First-principles data

1. Sn3Si2CGe4 (C2): HSE06 hybrid DFT (remark: doubtful: it includes the strain energy of another functional's geometry) energy of mixing from Si5CGe4 and Sn5CGe4 in the I-4 structure 13.86 meV/atom
2. Cs2GeF2Cl4 (I4/mmm), Ga_Ge defect, 1 of 4 replaced: r2SCAN meta-GGA (remark: doubtful) net spin moment of the cell 0.000 μB, largest spin moment on one atom 0.050 μB
3. TaMn2S6, Se_S defect (next to 2 Mn and 1 Ta) in a sheet, 1 of 18 replaced: BEEF-vdW (remark: doubtful: the result may have an error that comes from the set-up or the analysis) work function 5.73 eV
4. NbV6Mo2 (C2/m), (001) surface, 8.7 Å film: HSE06 hybrid DFT work function 3.67 eV
5. ZrNbB2 (C2), N substituting for B (9-fold site), 1 in 14: r2SCAN meta-GGA density of states within about 0.4 eV of the Fermi level 0.316 states/eV per atom
6. Sn2Ge3S2Se3 (Cm), (010) surface plane, t_film = 7.9 Å: HSE06 hybrid DFT calculated smallest direct gap 1.396 eV
7. Ag4TeO4S (P213), Ge_S defect, 1 of 4 replaced: DFT (PBEsol) calculated widest gap near the Fermi level 0.627 eV, calculated gap between filled and empty levels 0.000 eV
8. NbReS2Te2 (Imm2), (110) surface plane, t_film = 15.3 Å: HSE06 hybrid DFT density of states within about 0.2 eV of the Fermi level 0.276 states/eV per atom